Computed values

AM05 predicts that Ag2PO4 (Fddd) has an electronic density of states near the Fermi level (within about 0.4 eV) of 0.346 states/eV per atom. SCAN predicts that NbW3Si8 (P4/mmm) has an electronic density of states near the Fermi level (within about 0.4 eV) of 0.188 states/eV per atom. DFT (r2SCAN) predicts that the (100) surface of Ag2In3 (C2/m) (9.0 Å film) has an E_vac − EF of 4.21 eV. optB86b-vdW+U gives Ag incorporated on the Mg sublattice (Ag_Mg) in Mg6SnO8 (Fm-3m) (on 1 of 24 sublattice sites) a net spin magnetisation per cell of 0.998 μB and a largest local spin magnetic moment μ_spin of 0.428 μB. HISS predicts that a (010) slab of SrHOBr (C2/m) (10.6 Å slab) has a computed band gap of 6.01 eV. MS-PBEl gives a neutral Be-on-Nb antisite defect (Be_Nb) in Be12Nb (I4/mmm) (periodic cell with 52 atoms) an electronic density of states near the Fermi level (within about 0.4 eV) of 0.172 states/eV per atom. DFT (r2SCAN) predicts that a neutral vacant As site (Va_As) (site 1 of 4) in Ga2PAs (P1) (periodic cell with 32 atoms) has an average displacement of first-nearest-neighbor atoms away from the defect site of -0.183 angstrom and a largest displacement of a host atom of 0.391 angstrom. rMS-RPBEl predicts that a neutral Ti-on-vanadium antisite defect (Ti_V) (site 1 of 2) in TiV5Sb2 (P-4m2) (pure-element reservoirs, 32-atom supercell) (remark: doubtful: it includes the strain energy of another functional's geometry) has a defect formation enthalpy ΔHf of 0.02 eV. DFT (PBEsol) gives MnCo5 (P4/mmm) (remark: doubtful; without LO-TO splitting) a highest optical phonon frequency at Γ of 271 cm⁻¹. DFT (PBEsol) predicts that the (110) surface of In3As2Sb (Cmc21) (8.6 Å film) has an electron affinity (EA) of 3.91 eV. DFT (r2SCAN) predicts that S incorporated on the O sublattice (S_O) (4-fold site) in PbO2 (Pnma) (6.25% S doping) (remark: doubtful: the average over energy may be far from the value at the Fermi level itself, and can even change the other way) has an electronic density of states near the Fermi level (within about 0.4 eV) of 0.250 states/eV per atom. MACE-MPA-0 (machine-learned potential) predicts that NiCu3Ag3Zn (Amm2) has an enthalpy of formation of 0.09 eV per atom. rVV10 gives Pb4Cd2O4BrCl3 (P1) a mean atomic volume of 22.6 A^3/atom. DFT (r2SCAN) predicts that Se incorporated on the Cl sublattice (Se_Cl) (6-fold site) in Cs2ScCl5 (P4/mmm) (on 1 of 20 sublattice sites) has an a-axis lattice constant of 7.508 angstrom, a c of 5.101 angstrom, an average nearest-neighbor distance at the 2-coordinate dopant site of 2.624 angstrom and a per-atom volume change ΔV/V0 of 1.356 %. DFT (LDA) predicts that a neutral vacant Ba site (Va_Ba) (site 1 of 2) in Ba2RhNi (R3m) (pure-element reservoirs, 28-atom supercell) (remark: doubtful: it includes the strain energy of another functional's geometry) has a defect formation enthalpy ΔHf of 3.18 eV. hybrid DFT (HSE06) gives CsK2Au3C6 (C2/m) a computed band gap of 3.05 eV.